Within PBEsol, AuTe2Cl in Cm is found to have a formation energy of -0.25 eV per atom.
Within PBEsol, Ga7N2P5 in I-4m2 is found to have a formation energy of -0.29 eV per atom.
Ca4Pt3 in R-3m was studied in r2SCAN+SOC (remark: doubtful: it includes the strain energy of another functional's geometry), where its formation energy equals -0.85 eV per atom.
Rb5CuSb2 in R-3m was studied in PET-OMat-S+D3(BJ) (machine-learned potential), where its formation energy equals -0.32 eV per atom.
Ti2Co2Pd in P4/mbm was studied in rev-vdW-DF2 (remark: doubtful: it includes the strain energy of another functional's geometry), where its formation energy equals -0.45 eV per atom.
Within LDA, ScCo6Ge4Si2 in P6/mmm (remark: doubtful: it includes the strain energy of another functional's geometry) is found to have a formation energy of -0.47 eV per atom.
Within PBEsol, Y3Zn2Ga in P-3m1 is found to have a formation energy of -0.47 eV per atom.
BaPd2Ge in R-3m was studied in r2SCAN, where its formation energy equals -0.69 eV per atom.
NbVS6 in P-1 was studied in MACE-MPA-0 (machine-learned potential) (remark: doubtful: it includes the strain energy of another functional's geometry), where its formation energy equals -0.68 eV per atom.
Within PBEsol, double perovskite Ba2DySbO6 is found to have a formation energy of -2.77 eV per atom.
Within r2SCAN, La8CuSn2 in P-1 is found to have a formation energy of -0.41 eV per atom.
Within SOGGA, Ta4AlGe in I422 (remark: doubtful: it includes the strain energy of another functional's geometry) is found to have a formation energy of -0.29 eV per atom.
RbAg2AuSe2 in C2/m was studied in PBEsol, where its formation energy equals -0.38 eV per atom.
Within MACE-MPA-0+D3(BJ) (machine-learned potential), SrTa4O11 in P6322 is found to have a formation energy of -3.15 eV per atom.
Within MACE-MPA-0 (machine-learned potential), Ba2HfSe4 in P21/m is found to have a formation energy of -1.73 eV per atom.
Cd2HgS3 in Cmc21 was studied in PBEsol, where its formation energy equals -0.48 eV per atom.
Within LDA, tristrontium dibismuthide (Sr3Bi2) in P-3m1 is found to have a formation energy of -0.96 eV per atom.
Mn4Rh4CoIr3Si4 in P-43m was studied in HSE06 (remark: doubtful: it includes the strain energy of another functional's geometry), where its formation energy equals -0.78 eV per atom.
Within rVV10, W3ZrS6Te2 in Imm2 is found to have a formation energy of -0.76 eV per atom.
Within PBEsol, Mg3PdAl3Ge2 in P-62m is found to have a formation energy of -0.38 eV per atom.
Within PBEsol, lanthanum scandate (LaScO3) in R3c is found to have a formation energy of -3.61 eV per atom.
Mn2Rh3Sb in P-3m1 was studied in r2SCAN (remark: doubtful: it includes the strain energy of another functional's geometry), where its formation energy equals -0.53 eV per atom.
CoSn4 in Ccce was studied in N12, where its formation energy equals -0.23 eV per atom.
CuFeCoSn2 in Pmma was studied in AM05 (remark: doubtful: it includes the strain energy of another functional's geometry), where its formation energy equals -0.08 eV per atom.